PBEsol run on SrCdF4 in R-3m, (11-20)-oriented surface, 4.0 Å film finished: mean distance to the nearest neighbour = 2.270 Å, distance between the film's outermost nuclei = 2.300 Å, shortest distance between two atoms = 2.251 Å
PBEsol run on Ga2AlSbAs2 in Imm2, (100) surface, 4.1 Å film finished: mean distance to the nearest neighbour = 2.450 Å, distance between the film's outermost nuclei = 3.618 Å, shortest distance between two atoms = 2.403 Å
PBEsol run on Ru2GeSi in P4/mmm, (110)-oriented surface, 6.3 Å film finished: mean distance to the nearest neighbour = 2.490 Å, distance between the film's outermost nuclei = 4.616 Å, shortest distance between two atoms = 2.456 Å
PBE run on Li2TaNbO6 in Amm2, (010)-oriented surface, 13.3 Å film finished: mean distance to the nearest neighbour = 1.898 Å, distance between the film's outermost nuclei = 12.69 Å, shortest distance between two atoms = 1.782 Å
rev-vdW-DF2 run on r-boron nitride in R3m, nanosheet, 1 layer finished: mean distance to the nearest neighbour = 1.449 Å, height between the outermost atoms = 0.000 Å, lattice constant a = 2.509 Å
PBEsol run on NiSnSb2 in R3m, (11-20)-oriented surface, 6.3 Å film finished: mean distance to the nearest neighbour = 2.586 Å, distance between the film's outermost nuclei = 4.818 Å, shortest distance between two atoms = 2.440 Å
PBE+D3(BJ) run on ZrTiN2Cl2 in Pmm2, nanosheet, 2 layers finished: mean distance to the nearest neighbour = 2.211 Å, height between the outermost atoms = 13.43 Å, mean spacing of the layers = 7.970 Å
PBE run on cubic BaF2 in Fm-3m, (111) surface, 7.2 Å film finished: mean distance to the nearest neighbour = 2.651 Å, distance between the film's outermost nuclei = 5.219 Å, shortest distance between two atoms = 2.632 Å
PBE run on In2Al3AsSb4 in R3m, (11-20)-oriented surface, 6.7 Å film finished: mean distance to the nearest neighbour = 2.672 Å, distance between the film's outermost nuclei = 5.281 Å, shortest distance between two atoms = 2.495 Å
PBEsol run on Li2ZnGe in F-43m, (110)-oriented surface, 4.3 Å film finished: mean distance to the nearest neighbour = 2.542 Å, distance between the film's outermost nuclei = 2.657 Å, shortest distance between two atoms = 2.477 Å
PBEsol run on Y3Si2I in P-3m1, (11-20)-oriented surface, 4.1 Å film finished: mean distance to the nearest neighbour = 2.741 Å, distance between the film's outermost nuclei = 2.283 Å, shortest distance between two atoms = 2.639 Å
PBE run on YbBiSb in Amm2, (010)-oriented surface, 9.1 Å film finished: mean distance to the nearest neighbour = 3.133 Å, distance between the film's outermost nuclei = 7.302 Å, shortest distance between two atoms = 3.025 Å
PBE run on Hg (elemental mercury) in P6/mmm, (11-20)-oriented surface, 14.0 Å film finished: mean distance to the nearest neighbour = 3.273 Å, distance between the film's outermost nuclei = 11.55 Å, shortest distance between two atoms = 3.194 Å
PBEsol run on rutile (titania), (101)-oriented surface, 9.9 Å film finished: mean distance to the nearest neighbour = 1.838 Å, distance between the film's outermost nuclei = 8.876 Å, shortest distance between two atoms = 1.811 Å
PBEsol run on AuIn4 in Ccce, (110)-oriented surface, 5.6 Å film finished: mean distance to the nearest neighbour = 2.781 Å, distance between the film's outermost nuclei = 3.345 Å, shortest distance between two atoms = 2.728 Å
PBEsol run on In2PSb in R3m, (11-20)-oriented surface, 8.8 Å film finished: mean distance to the nearest neighbour = 2.603 Å, distance between the film's outermost nuclei = 7.691 Å, shortest distance between two atoms = 2.525 Å